First-principles data

r2SCAN run on Pt4PdLa2Si3 (P-4m2, #115) finished: lanthanum 5d occupation number per atom = 2.1, centre of gravity of the occupied La 5d states with respect to the Fermi energy = -3.00 eV, lanthanum 4f occupation number per atom = 0.2, centre of gravity of the occupied La 4f states with respect to the Fermi energy = -2.26 eV, palladium 4d occupation number per atom = 9.3, centre of gravity of the occupied Pd 4d states with respect to the Fermi energy = -2.89 eV
r2SCAN run on BiSc4SbSe2 (P2/m, #10) finished: scandium 3d occupation number per atom = 1.9, centre of gravity of the occupied Sc 3d states with respect to the Fermi energy = -2.83 eV, bismuth 6s occupation number per atom = 1.7, centre of gravity of the occupied Bi 6s states with respect to the Fermi energy = -11.52 eV, bismuth 6p occupation number per atom = 4.0, centre of gravity of the occupied Bi 6p states with respect to the Fermi energy = -2.83 eV
r2SCAN run on Ga2Cu2Ca (I4/mmm, #139) finished: copper 3d occupation number per atom = 9.7, centre of gravity of the occupied Cu 3d states with respect to the Fermi energy = -3.29 eV, gallium 4s occupation number per atom = 1.4, centre of gravity of the occupied Ga 4s states with respect to the Fermi energy = -6.51 eV, gallium 4p occupation number per atom = 2.8, centre of gravity of the occupied Ga 4p states with respect to the Fermi energy = -2.60 eV
r²SCAN+rVV10 run on In6RhSb2 (P-62m, #189) finished: antimony 5s occupation number per atom = 1.6, centre of gravity of the occupied Sb 5s states with respect to the Fermi energy = -9.12 eV, antimony 5p occupation number per atom = 3.3, centre of gravity of the occupied Sb 5p states with respect to the Fermi energy = -3.13 eV
r2SCAN run on In2AgMgSc4 (R-3m, #166) finished: indium 5p occupation number per atom = 3.1, centre of gravity of the occupied In 5p states with respect to the Fermi energy = -2.27 eV
r²SCAN+U run on Pu4YO10 (I4/m, #87) finished: oxygen 2p occupation number per atom = 4.7, centre of gravity of the occupied O 2p states with respect to the Fermi energy = -3.02 eV
r²SCAN+U run on PuCoRbCl6 (P312, #149) finished: rubidium 4p occupation number per atom = 6.0, band center ε_4p − E_VBM of occupied Rb states = -9.99 eV, cobalt 3d occupation number per atom = 7.2, band center ε_3d − E_VBM of occupied Co states = -3.98 eV, plutonium 6d occupation number per atom = 1.7, plutonium 5f occupation number per atom = 5.2
r²SCAN+rVV10 run on C6H7AgN2O2S (P21/c, #14) finished: nitrogen 2p occupation number per atom = 3.8, band center ε_2p − E_VBM of occupied N states = -4.54 eV, hydrogen 1s occupation number per atom = 0.7, band center ε_1s − E_VBM of occupied H states = -6.20 eV, sulfur 3p occupation number per atom = 1.5, band center ε_3p − E_VBM of occupied S states = -7.25 eV
r2SCAN run on InAu2 (Cmc21, #36) finished: gold 5d occupation number per atom = 9.7, centre of gravity of the occupied Au 5d states with respect to the Fermi energy = -4.74 eV, indium 5s occupation number per atom = 1.4, centre of gravity of the occupied In 5s states with respect to the Fermi energy = -5.83 eV, indium 5p occupation number per atom = 2.2, centre of gravity of the occupied In 5p states with respect to the Fermi energy = -3.85 eV
r2SCAN run on Zr5Si2Sb (I4/mcm, #140) finished: zirconium 4d occupation number per atom = 3.2, centre of gravity of the occupied Zr 4d states with respect to the Fermi energy = -1.60 eV, silicon 3p occupation number per atom = 2.9, centre of gravity of the occupied Si 3p states with respect to the Fermi energy = -2.87 eV, antimony 5s occupation number per atom = 1.4, centre of gravity of the occupied Sb 5s states with respect to the Fermi energy = -10.10 eV
r2SCAN run on Pb2PtRb (Cmcm, #63) finished: lead 6p occupation number per atom = 2.5, centre of gravity of the occupied Pb 6p states with respect to the Fermi energy = -2.36 eV
r²SCAN+rVV10 run on C12H13B2N (P-1, #2) finished: nitrogen 2p occupation number per atom = 2.8, band center ε_2p − E_VBM of occupied N states = -6.38 eV
r2SCAN run on CoFeCaAs2 (I-4m2, #119) finished: arsenic 4p occupation number per atom = 4.1, centre of gravity of the occupied As 4p states with respect to the Fermi energy = -4.15 eV
r2SCAN run on AlAu6Cu5 (P2/m, #10) finished: copper 3d occupation number per atom = 9.8, centre of gravity of the occupied Cu 3d states with respect to the Fermi energy = -2.55 eV, gold 5d occupation number per atom = 9.7, centre of gravity of the occupied Au 5d states with respect to the Fermi energy = -5.05 eV, aluminum 3p occupation number per atom = 2.7, centre of gravity of the occupied Al 3p states with respect to the Fermi energy = -4.54 eV
r2SCAN run on Al6Ru (Cmcm, #63) finished: ruthenium 4d occupation number per atom = 7.7, centre of gravity of the occupied Ru 4d states with respect to the Fermi energy = -3.31 eV, aluminum 3p occupation number per atom = 2.1, centre of gravity of the occupied Al 3p states with respect to the Fermi energy = -4.48 eV
r²SCAN+rVV10 run on C10H10MnN8O6 (P-1, #2) finished: manganese 3d occupation number per atom = 5.2, band center ε_3d − E_VBM of occupied Mn states = -1.71 eV, carbon 2p occupation number per atom = 2.0, band center ε_2p − E_VBM of occupied C states = -6.34 eV, oxygen 2p occupation number per atom = 4.8, band center ε_2p − E_VBM of occupied O states = -4.95 eV
r2SCAN run on CoLa2CaSr (P4/mmm, #123) finished: lanthanum 5d occupation number per atom = 2.5, centre of gravity of the occupied La 5d states with respect to the Fermi energy = -1.33 eV, lanthanum 4f occupation number per atom = 0.2, centre of gravity of the occupied La 4f states with respect to the Fermi energy = -1.16 eV, cobalt 3d occupation number per atom = 8.0, centre of gravity of the occupied Co 3d states with respect to the Fermi energy = -1.58 eV
r²SCAN+U run on CoZnAc2O6 (R-3, #148) finished: actinium 5f occupation number per atom = 0.4, band center ε_5f − E_VBM of occupied Ac states = -2.36 eV, oxygen 2p occupation number per atom = 4.9, band center ε_2p − E_VBM of occupied O states = -2.17 eV
r2SCAN run on Sc2SiO7C (P-1, #2) finished: scandium 3d occupation number per atom = 1.1, band center ε_3d − E_VBM of occupied Sc states = -3.39 eV, silicon 3p occupation number per atom = 0.9, band center ε_3p − E_VBM of occupied Si states = -4.44 eV, carbon 2p occupation number per atom = 1.4, band center ε_2p − E_VBM of occupied C states = -6.30 eV
r2SCAN run on ZnPdLa (P63/mmc, #194) finished: lanthanum 5d occupation number per atom = 2.3, centre of gravity of the occupied La 5d states with respect to the Fermi energy = -2.20 eV, lanthanum 4f occupation number per atom = 0.2, centre of gravity of the occupied La 4f states with respect to the Fermi energy = -1.83 eV, palladium 4d occupation number per atom = 9.4, centre of gravity of the occupied Pd 4d states with respect to the Fermi energy = -3.21 eV
r2SCAN run on Zn5HfSc4 (P4/mmm, #123) finished: scandium 3d occupation number per atom = 2.1, centre of gravity of the occupied Sc 3d states with respect to the Fermi energy = -1.59 eV, hafnium 5d occupation number per atom = 3.6, centre of gravity of the occupied Hf 5d states with respect to the Fermi energy = -1.90 eV, zinc 3d occupation number per atom = 9.9, centre of gravity of the occupied Zn 3d states with respect to the Fermi energy = -7.26 eV
r2SCAN run on NbNi6Ga (P-6m2) finished: niobium 4d occupation number per atom = 4.4, centre of gravity of the occupied Nb 4d states with respect to the Fermi energy = -3.39 eV, nickel 3d occupation number per atom = 8.8, centre of gravity of the occupied Ni 3d states with respect to the Fermi energy = -2.08 eV, gallium 4s occupation number per atom = 1.2, centre of gravity of the occupied Ga 4s states with respect to the Fermi energy = -7.84 eV
r2SCAN run on AgRuLa4 (F-43m, #216) finished: silver 4d occupation number per atom = 9.8, centre of gravity of the occupied Ag 4d states with respect to the Fermi energy = -4.67 eV
r²SCAN+rVV10 run on AgCl2 (C2/m, #12) finished: silver 4d occupation number per atom = 9.5, band center ε_4d − E_VBM of occupied Ag states = -3.37 eV, chlorine 3p occupation number per atom = 5.4, band center ε_3p − E_VBM of occupied Cl states = -2.62 eV